Simulation summary

We ran PBEsol+DMFT at 600 K with a fixed double counting, paramagnetic on B4Fe7Mn in Amm2, No. 38 (double counting: fixed, bands: pbesol, kelvin: 600) and found that its PM-state E_gap (DMFT) is 0.0 eV, its effective mass enhancement from dynamical mean-field theory is 2.55, its DMFT-calculated electronic heat capacity coefficient per f.u. is 183.1 mJ/(mol K²), its local magnetic moment at long times in dynamical mean-field theory is 1.52 μB and its equal-time local moment from DMFT is 2.44 μB.
We ran r2SCAN+rVV10 on CrNbP3 in P2_1/m, No. 11 and found that its mass density is 5.21 g/cm3, its energy relative to competing phases is 65 meV atom⁻¹, its cohesive energy is 4.88 eV/atom and its density of states at the Fermi level is 0.13 per eV per atom.
When Mo2O5Si in I4_1/amd, No. 141 is calculated with r2SCAN, the largest atom-resolved magnetic moment is 1.55 μB, the magnetic polarization J is 0.00 T and the energy by which FM order is favored over the best competing order is -153 meV per magnetic atom.
We ran PBEsol+DMFT at 600 K with a fixed double counting on Mn2OTi4 in Fd-3m, No. 227 (double counting: fixed, bands: pbesol, kelvin: 600) and found that its magnetic-ion character at the poorer band edge in DMFT, set to 0 if gapless or if a wide band determines the gap is 0.00 %.
We ran r2SCAN on Cr2W in I4/mmm, No. 139 and found that its largest atom-resolved magnetic moment is 1.60 μB, its magnetic polarization J is 0.00 T, its absolute spin polarisation at the Fermi level is 0.00 % and its energy by which FM order is favored over the best competing order is -75 meV per magnetic atom.
When Ge2O6Tc in Pbcn, No. 60 is calculated with HSE06, the calculated band gap is 2.97 eV.
When the (311) surface of B3Co4Mn2 in Pmma, No. 51 is calculated with r2SCAN, the E_vac − EF is 4.79 eV.
We ran r2SCAN+rVV10 on Bi2FO2S2Sb in I4mm, No. 107 and found that its magnetic moment is 0.00 μB per atom.
We ran r2SCAN on the (0001) surface of ZnZrN2 in R-3m and found that its specific surface energy is 1.31 J m-2.
We ran r2SCAN on the (100) surface of Cs2Hg3Sn2 in I2_13, No. 199 and found that its valence band maximum below the vacuum level is 2.30 eV.
When AlLaO5Sr2 in C2, No. 5 (spin-unpolarized) is calculated with r2SCAN+U, the atomic volume is 13.9 Å³ per atom.
When aluminum monoxycarbide in I-42d, No. 122 is calculated with r2SCAN, the magnetic moment is 0.00 μB per atom.